r2SCAN with HSE06 band edges predicts that VH2 on Ge(100) (remark: this method failed its lab check) has an electron barrier of 0.52 eV and a hole barrier of 0.13 eV. a dielectric-dependent hybrid with spin–orbit coupling predicts that SrSn0.25Ti0.75O3/NaTa0.75Sb0.25O3 on a (001) SrSn0.25Ti0.75O3 substrate has a hole barrier from the first layer into the second of 0.514 eV, a computed first layer's gap of 3.762 eV and a computed second layer's gap of 4.503 eV. r2SCAN+rVV10 with HSE06 band edges gives Pnma LaGaO3(110) on R-3c Cr2O3(01-12) a valence offset (film less substrate) of -1.42 eV and a conduction offset (film less substrate) of -0.46 eV. r2SCAN+rVV10 gives P63/mmc Nb2GaC(0001) on P-4m2 AlInP2(112) [zincblende (110)] a shortest distance across of 2.47 Å and an interface dipole of 0.52 eV. r2SCAN+rVV10 with HSE06 band edges predicts that Pm-3m LaPb3(110) on F-43m YNiSb(110) (remark: this method failed a lab check: a barrier's change between two metals on one substrate) has an electron barrier of 0.18 eV and a hole barrier of 0.22 eV. r2SCAN+rVV10 gives Pm-3n V3Si(100) on R-3 TiNb3O6(11-20) (remark: this method failed a lab check: work of separation) a work of separation of 1.69 J/m². HSE06 with spin–orbit coupling gives GaN/Al0.5Ga0.5N on a (0001) Al0.25Ga0.75N substrate an electron barrier from the first layer into the second of 0.572 eV, a computed first layer's gap of 3.259 eV and a computed second layer's gap of 4.231 eV. r2SCAN with HSE06 band edges gives CoSi2 on Si(111), with C segregated at the interface (remark: this method failed its lab check) an electron barrier of 0.44 eV and a hole barrier of 0.68 eV. r2SCAN+rVV10 predicts that Cu2GeS3(010) covered by MgAu(110) (remark: this method failed a lab check: work of separation) has a work of separation of 1.21 J/m². r2SCAN+rVV10 predicts that FeP2(101) covered by BaNb4O6(100) has a shortest distance across of 2.44 Å and an interface dipole of -1.73 eV. r2SCAN+rVV10 predicts that rhombohedral BaTiO3(11-20) covered by ScPd3(110) has a shortest distance across of 2.01 Å and an interface dipole of 0.58 eV. r2SCAN+rVV10 predicts that ZrS2(0001) covered by PdCu3(100) has a shortest distance across of 2.21 Å and an interface dipole of -0.79 eV.